Calculated properties

At the PET-OMat-S+D3(BJ) (machine-learned potential) level, Mg4AsPN6 (Cm) shows a shear modulus (Hill average) of 76.32 GPa, a Young's modulus (Hill average) of 194.5 GPa, a highest zone-centre vibration of the computed cell of 956.5 cm⁻¹, a Poisson's ratio (Hill average) of 0.274, a longitudinal speed of sound in a polycrystal of 8.386 km/s and a transverse speed of sound in a polycrystal of 4.676 km/s.

According to rVV10, PbB2SO2F2 (Cm) has a shear modulus (Hill average) of 27.75 GPa, a Young's modulus (Hill average) of 70.22 GPa, a highest zone-centre vibration of the computed cell of 1001 cm⁻¹ and a Poisson's ratio (Hill average) of 0.265.